First-principles data

## HgAgSI (Pmma, no. 51), biaxial ε∥ = +0.8%, (001) plane
HSE06 hybrid DFT results
effective mass of electrons: 0.26 m₀

## Ta₇PbO₉ (P4/mmm, no. 123)
HSE06 hybrid DFT results
elastic constant C33: 388.6 GPa
elastic constant C44: 90.25 GPa
Poisson's ratio (Hill): 0.268
longitudinal acoustic velocity (polycrystalline average): 5.766 km s⁻¹
polycrystalline transverse sound velocity: 3.247 km s⁻¹
Debye temperature (elastic): 461.7 K

## L12 Pd₃Fe (Pm3̄m, no. 221), -1.6% uniaxial deformation along [110]
PET-OMat-S (machine-learned potential) results
atomic volume: 15 Å³ per atom

## NbTlLi₂O₄ (I4̄2m, no. 121)
MS-PBEl results
atomic volume: 15 Å³ per atom

## C₁₂H₄F₄Cl₂O₂ (P1̄, no. 2), under 4 GPa pressure
r2SCAN meta-GGA results
theoretical lowest direct band-gap energy E_dir: 1.216 eV

## CuIr₃Zr₂Si₄ (P4̄m2, no. 115), biaxial ε∥ = +3%, (001) plane
HSE06 hybrid DFT results
density of states within about 0.2 eV of the Fermi energy: 0.387 states/eV per atom
average of the two in-plane principal stresses (tension taken as positive): 4.698 GPa

## Zr2CoGe (P21/m)
r2SCAN meta-GGA results
shortest bond length from Zr to its first coordination sphere: 2.619 angstrom
distance from Zr to its farthest first-shell neighbor: 3.044 angstrom

## Ti2RuNiBi2 (I-42d), -0.8% biaxial strain in the (001) plane
r2SCAN+SOC results
theoretical VBM–CBM gap: 0.4 eV

## PtTlSbO₆ (P312, no. 149)
MACE-MPA-0 (machine-learned potential) results
polycrystalline shear modulus in the Voigt-Reuss-Hill approximation: 44.29 GPa
Young's modulus (Voigt–Reuss–Hill average): 114.5 GPa
elastic constant C11: 208.1 GPa
elastic constant C12: 90.07 GPa
elastic constant C13: 51.48 GPa
elastic constant C33: 99.99 GPa

## CoCsS₂ (Immm, no. 71), biaxial ε∥ = -0.75%, (100) plane
r2SCAN meta-GGA results
theoretical VBM–CBM gap: 0.0 eV

## MnBSi (P21/m)
DFT (PBEsol) results
atomic volume: 10 Å³ per atom

## Ti₄S₅Te₃ (P3m1, no. 156)
r2SCAN+D3(BJ) results
theoretical VBM–CBM gap: 0.0 eV

## GaTaO4 (C2/m)
RPA@r2SCAN results
formation energy from the elements: -2.6 eV/atom

## ZrSe₂O₆ (P3̄m1, no. 164)
SCAN+rVV10 results
hole effective mass mh* harmonically averaged over directions: 1.965 m₀

## SrV2Al9 (P6/mmm)
PET-OMat-S (machine-learned potential) results
K0: 76 GPa

## ErSeI (Pmmn, no. 59), biaxial ε∥ = +1%, (001) plane
rVV10+SOC results
remark: not the ground state
net spin moment: 0.9 μ_B/atom

## Pt₃CoFe₂ (Cmmm, no. 65), under 5 GPa pressure
r2SCAN meta-GGA results
lattice parameter a: 3.805 angstrom
b: 11.46 angstrom
unit cell dimension c: 7.406 angstrom
D_calc: 15.55 g/cc
mean nearest-neighbor separation: 2.644 angstrom
shortest bond length from Pt to its first coordination sphere: 2.632 angstrom

## AlCaBr₆ (Fm3̄m, no. 225)
AM05 results
formation energy from the elements: -1.3 eV/atom

## CoGe₂ (P4₂/mnm, no. 136), biaxial ε∥ = +1%, (001) plane
DFT-LDA results
theoretical VBM–CBM gap: 0.0 eV
measured: unstrained CoGe2 (phase not stated): band gap 0 eV (metallic, no gap)

## GaNaCl₃Br (Cm, no. 8), -3.6% uniaxial deformation along [010], cell otherwise fixed
PBE0 results
theoretical VBM–CBM gap: 6.1 eV

## rhombohedral BiFeO3 (R3c), +3.6% shear strain between [0001] and [11-20]
HSE06 hybrid DFT results
mean nearest-neighbor separation: 1.993 angstrom
shortest bond length from Bi to its first coordination sphere: 2.204 angstrom
distance from Bi to its farthest first-shell neighbor: 2.646 angstrom

## CoAu7 (I4/mmm)
HSE12s results
atomic volume: 17 Å³ per atom

## FePt5 (C2/m)
DFT (PBEsol) results
remark: doubtful: the run may have ended in a false, metastable or unconverged electronic or spin state
atomic volume: 14 Å³ per atom

## SnLi₂GeSe₄ (Cm, no. 8)
DFT (PBEsol) results
mean distance between the Se site and its first-shell neighbors: 2.542 angstrom